At the PBEsol level, a fluorine-for-oxygen substitution (site 2 of 2) in In₂CrAlO₆ (R3) (8.33% F) (remark: doubtful: the moment doesn't fit the electron count, so bands are partly filled on this k-mesh) shows a M_tot per cell of 6.394 Bohr magnetons and a maximum local spin moment of 2.655 Bohr magnetons. According to TASK, Zn₁₃Fe₂S₆Se₉ (P1) (close pair) has a M_tot per cell of 8 Bohr magnetons and a maximum local spin moment of 3.600 Bohr magnetons. According to PBEsol, a bismuth-for-hafnium substitution (next to 6 Se) in a sheet of ordered Hf₀.₆Zr₀.₄S₀.₈Se₁.₂ (1 in 6) (remark: doubtful) has a M_tot per cell of 0.237 Bohr magnetons and a maximum local spin moment of 0.030 Bohr magnetons. At the r2SCAN level, a silicon-for-gallium substitution in ordered Sc₀.₅Ga₀.₅N (P3m1) (1 in 9) (remark: doubtful) shows a M_tot per cell of 0.034 Bohr magnetons and a maximum local spin moment of 0.001 Bohr magnetons. According to PBEsol, a phosphorus-for-silicon substitution (site 2 of 5) in Ti₂Si₅C₇ (R3m) (20% P) (remark: doubtful: the moment doesn't fit the electron count, so bands are partly filled on this k-mesh) has a M_tot per cell of 0.690 Bohr magnetons and a maximum local spin moment of 0.277 Bohr magnetons. According to r2SCAN, Fe substituting for In in delafossite AgInO2 (R-3m) (1 in 7) (remark: doubtful: the run may have ended in a false, metastable or unconverged electronic or spin state) has a M_tot per cell of 1.074 Bohr magnetons and a maximum local spin moment of 1.053 Bohr magnetons. According to HSE06, a gold-for-cadmium substitution (site 1 of 3) in ordered Cd₀.₇₅Hg₀.₂₅Se (Pm) (1 in 12) (remark: doubtful) has a M_tot per cell of 1.002 Bohr magnetons. At the PBEsol level, a copper-for-magnesium substitution in Mg₃Al₂Se₆ (R3) (1 in 9) shows a M_tot per cell of 1 Bohr magnetons and a maximum local spin moment of 0.243 Bohr magnetons. According to PBEsol, a nitrogen-for-oxygen substitution (site 5 of 8) in Mg₂Sc₃GaO₈ (Cm) (1 in 16) has a M_tot per cell of 1 Bohr magnetons and a maximum local spin moment of 0.620 Bohr magnetons. At the PBEsol level, a copper-for-rhodium substitution in RhPd₇ (Fm-3m) (1 in 4) (remark: doubtful) shows a M_tot per cell of 3.837 Bohr magnetons and a maximum local spin moment of 0.317 Bohr magnetons. At the r2SCAN+D3(BJ) level, a ruthenium-for-tin substitution in Sr₂SnO₄ (P4₂/ncm) (1 in 4) shows a M_tot per cell of 2 Bohr magnetons and a maximum local spin moment of 1.249 Bohr magnetons. At the r2SCAN level, a neutral zinc-site vacancy (site 1 of 3) in 6H-ZnS (36-atom cell) (remark: doubtful: the moment doesn't fit the electron count, so bands are partly filled on this k-mesh) shows a M_tot per cell of 1.016 Bohr magnetons and a maximum local spin moment of 0.142 Bohr magnetons. At the PBEsol level, a bismuth-for-iron substitution in LiLa₂FeO₆ (R-3) (1 in 4) (remark: not the ground state) shows a M_tot per cell of 9 Bohr magnetons and a maximum local spin moment of 2.234 Bohr magnetons. According to r2SCAN, a calcium-for-zirconium substitution (8-fold site) in Zr₃GeO₈ (I-42m) (1 in 6) has a M_tot per cell of 2 Bohr magnetons and a maximum local spin moment of 0.244 Bohr magnetons. At the r2SCAN level, a neutral indium-site vacancy in InAl₅Sb₆ (Pm) (48-atom cell) (remark: doubtful) shows a M_tot per cell of 0.257 Bohr magnetons and a maximum local spin moment of 0.061 Bohr magnetons. According to GAM, a niobium-for-silver substitution in β-AgAlO₂ (1 in 8) (remark: doubtful: the moment doesn't fit the electron count, so bands are partly filled on this k-mesh) has a M_tot per cell of 2.889 Bohr magnetons and a maximum local spin moment of 1.954 Bohr magnetons.